First-principles data

With r2SCAN+rVV10 shifted to the HSE06 gap, we obtain for Rb₂LiAlSb₂ (Ibam) a theoretical onset above band gap of 0.32 eV, an onset of direct absorption at 10 per μm of 2.62 eV, a direct absorption at 589 nm of 0.97 per μm and an efficiency of an ideal solar cell 0.5 μm thick by direct absorption of 17.6 %.
Calculations on the 119Sn Mössbauer spectrum of Fe₃Sn (I4/mmm) with r²SCAN yield an isomer shift against CaSnO3 or SnO2 (Sn) of 1.36 mm/s, a quadrupole splitting (Sn) of -0.06 mm/s, a field gradient Vzz (Sn) of 0.70 ×10²¹ V/m² and a field gradient's asymmetry (Sn) of 0.00.
With r²SCAN, we obtain for LaZn2Al6 (P4/mmm) a shear modulus of 18.1 GPa, a Young's modulus of 50.6 GPa, a Poisson ratio of 0.40, a density of 4.38 g/cm³, a hydrostatic bulk modulus of 82.4 GPa and a universal anisotropy index of 7.6.
With r²SCAN, we obtain for LaMgZn₂Ge₂ (P-3m1) a permittivity at 633 nm (ε1) of 2.0 and a permittivity at 633 nm (ε2) of 21.
Calculations on C₈H₈AgN₃O₃ (P-1) with r2SCAN + spin-orbit coupling yield a valence spin splitting of 0.00 meV, a valence spin splitting coefficient α of 0.00 eV Å, a conduction spin splitting of 0.00 meV and a conduction spin splitting coefficient α of 0.00 eV Å.
Calculations on Rb₂UPo₃ (C2/m) with r2SCAN+rVV10 yield an electrons per atom (filled shells, Po 6p) of 4.6 and a band centre from the valence band top (filled shells, Po 6p) of -1.58 eV.
Calculations on BaPt₂P₂ (I4/mmm) with r²SCAN yield a states at the Fermi level per eV per atom of its element (Ba 5d) of 0.53, a states at the Fermi level per eV per atom of its element (Pt 5d) of 0.32 and a states at the Fermi level per eV per atom of its element (P 3p) of 0.33.
With r²SCAN, we obtain for Y3CoIn3Si2 (P-62m) a plasma frequency of 2.54 eV, a rms Fermi velocity of 4.85 ×10⁵ m/s, a resistivity times mean free path of 38.5 ×10⁻¹⁶ Ω m², a lowest plasma frequency of 2.53 eV, a highest plasma frequency of 2.56 eV and a resistivity times mean free path along best axis of 36.4 ×10⁻¹⁶ Ω m².
Calculations on Ba5I2O12 (Pnma) with r2SCAN + spin-orbit coupling yield a valence spin splitting of 0.00 meV, a valence spin splitting coefficient α of 0.00 eV Å, a conduction spin splitting of 0.00 meV and a conduction spin splitting coefficient α of 0.00 eV Å.
Calculations on W3Rh2Ir3 (Immm) with r²SCAN yield an absorption of a small sphere in water (400 to 700 nm) of 7.5 μm²/μm³ and an absorption of a small sphere in water (700 to 1350 nm) of 2.9 μm²/μm³.
Calculations on Sr₃IO₆ (R-3) with r²SCAN yield a mean Bader charge (Sr) of 1.61 e, a mean Bader charge (I) of 3.05 e and a mean Bader charge (O) of -1.31 e.
Calculations on Bi₄(BO₃)₄(O₂) (P-1) with r²SCAN yield a mean Bader basin volume (Bi) of 20.4 Å³, a mean Bader basin volume (B) of 1.6 Å³ and a mean Bader basin volume (O) of 15.8 Å³.
Calculations on PdPtSb₆ (C2/m) with r2SCAN+rVV10 yield a formation energy of -0.26 eV/atom.
Calculations on PdSi₄P₄ (P1) with r²SCAN yield a states at the Fermi level of 0.044 per eV per atom.
Calculations on NdOs4As12 (Im-3) with r²SCAN yield a plasma frequency of 2.11 eV, a rms Fermi velocity of 2.46 ×10⁵ m/s and a resistivity times mean free path of 31.5 ×10⁻¹⁶ Ω m².
Calculations on mercury(I) tellurite (Pma2) with r2SCAN+rVV10 yield a field gradient Vzz (Te) of -53.5 ×10²¹ V/m² and a field gradient's asymmetry (Te) of 0.10.